DFT results

Formula	Symmetry	Method	Result
HgNpGeI$_6$	P312, trigonal	r²SCAN+rVV10	mean atomic volume 43.6 Å³/atom
Hf4Ni15Al	P4/mmm	r2SCAN	formation energy -0.47 eV/atom
GdCoGe	Pnma, orthorhombic	r2SCAN	C$_{11}$ 168 GPa; C$_{12}$ 38.8 GPa; C$_{13}$ 51.8 GPa; C$_{22}$ 185 GPa; C$_{23}$ 55.5 GPa; C$_{33}$ 96.4 GPa
AgTi$_4$S$_8$	R$\bar{3}$m, rhombohedral	r2SCAN	formation energy -1.36 eV/atom
PbCdOCl$_2$	P2$_1$/c, monoclinic	r2SCAN	electron DOS mass m$_{de}$ 0.86 m_0; effective DOS N$_c$ (T = 300 K) 2e+19 cm⁻³; E$_{CB2}$ − E$_{CB1}$ 0.30 eV; m$_h$* 3.2 m_0; m$_h$* (DOS) 4.5 m_0; valence-band effective DOS at 300 K 2.4e+20 cm⁻³
Ti$_3$Ir$_3$Ge$_2$Si	P$\bar{6}$2m, hexagonal	r2SCAN	R(450 nm) 49 %; R(550 nm) 51 %; R(633 nm) 52 %; R(650 nm) 52 %
RbNa$_2$ScI$_6$	R3, rhombohedral	r²SCAN+rVV10	calculated direct band gap 2.84 eV; calculated E$_g$ (with SOC) 2.55 eV
Hf$_3$Mn$_2$Pd	P4/mmm, tetragonal	r2SCAN	nearest-neighbour Hf–Mn distance 2.67 Å; nearest-neighbour Hf–Pd distance 2.86 Å